Within HSE06 (partly with r2SCAN force constants) + T-matrix and Boltzmann transport, W on In's site in zinc-blende InAs in F-43m (charge +1, 2 unpaired electrons, no free-carrier scattering, 1e20 defects/cm³) (remark: the same calculation in r2SCAN missed its lab check on dopants that give free carriers; the defect's scattering is probably a little low; leaves out scattering by the defect's spin or reorientation) is found to have a reduction of the lattice thermal conductivity at 300 K of 27 % and an added thermal resistivity at 300 K of 13 m K/kW.
Within PBE0-D3(BJ)//ωB97X-D3(BJ), the gas-phase oxidative addition Rh(Me-amd)(CO)2 + CH3OH → RhH(Me-amd)(CH3O)(CO)2 (Me-amd: N,N'-dimethylacetamidinate) (remark: the same calculation in ωB97M-V missed its lab check on transition metals' reaction enthalpies; a species has a lower, rearranged form) is found to have a reaction enthalpy at 298 K of 89.9 kJ/mol.
An In atom (bonded to 5 O; 3.77 Å from the defect) (the lower in shift of 2 such) at interstitial H (charge -1; as H on metal; nearest metals Ga at 1.6 Å, In at 2.0 Å, Zn at 3.0 Å, Ga at 3.1 Å and In at 3.5 Å) in In-Ga-Zn oxide (amorphous, 2:3:1 metal atomic ratio) was studied in DFT-r2SCAN (remark: not checked against measurements; a learned potential made the glass; usually not the lowest form at this charge; includes a lasting rearrangement of the glass; without the cell's charged background, about 0.2 eV higher per unit of positive charge; with the core hole its sign may differ), where its initial-state In 1s binding-energy shift (relative to its element's mean in the defect-free film) equals -0.16 eV and its initial-state In 1s binding-energy shift (relative to the same atom without the defect) equals 0.04 eV.
Within DFT-PBEsol, the band of the Hf-N stretch of N bonded to two C and Hf (mixed with the rock of CH3 bonded to N; symmetric N-C stretch of CH3 bonded to N; the higher in wavenumber of 2 such; one mode per cell) at the reacting site after the step HfCp(NMe2)3 → Hf(C5H5)(NMe2)2* + NMe2* on clean silicon (100) surface with p(2×2) dimer buckling (1.2 nm² supercell) (remark: the product may have lower forms) is found to have a mean length of the stretching bonds of 2.024 Å.
The (553) surface of TiN in Fm-3m (unreconstructed, vicinal to Ti-ended (111), lowest-energy edge termination in PBEsol at midway chemical potentials, whose least coordinated atom is Ti with 3 neighbours, with 0.67 more N atoms per period than the crystal and its terraces would have) was studied in LDA on rescaled PBEsol geometries (remark: not checked against measurements), where its work function equals 4.41 eV. Experiment gives TiN (Fm-3m) a work function of 3.75 eV.
2H-MoTe2 (P63/mmc) with C on 2.08% of the Te sites (5.4×10²⁰ cm⁻³) (bulk layered crystal, periodic array of neutral dopants, at the undoped r2SCAN+rVV10 lattice, no spin-orbit coupling) was studied in TASK on r2SCAN+rVV10 geometries (remark: not checked against measurements), where its theoretical mean energy of the impurity band in the gap (above the valence band edge) equals 0.89 eV, its theoretical bottom of the impurity band in the gap (above the valence band edge) equals 0.85 eV, its theoretical top of the impurity band in the gap (above the valence band edge) equals 0.96 eV, its filling of the impurity band in the gap equals 0.0 %, its share on C of the impurity band in the gap equals 9 % and its share on C's neighbors of the impurity band in the gap equals 11 %.
the gas-phase ligand exchange Ti(CH3)2Cp2 + BH3 → TiH(CH3)Cp2 + BH2CH3 was studied in r2SCAN-D4//ωB97X-D3(BJ) (remark: not checked against measurements), where its activation enthalpy at 298 K (from separated reactants, singlet path) equals -12.2 kJ/mol.
Within r2SCAN+rVV10, polar orthorhombic (Pca21) HfO2 with La on 12.5% of the cation sites and compensating vacancies on 3.12% of the O sites ((001) film at +2% biaxial strain, one quasi-random Hf28La4O62 cell) (remark: not checked against measurements; the polar phase is strongly distorted) is found to have a mean static permittivity (at fixed strain) of 25.9, a static permittivity normal to the film (at fixed strain) of 27.9, a mean optical permittivity of 4.64, a static permittivity along the long axis a (at fixed strain) of 22.3, a static permittivity along b (at fixed strain) of 27.6 and a static permittivity along the polar axis c (at fixed strain) of 27.9.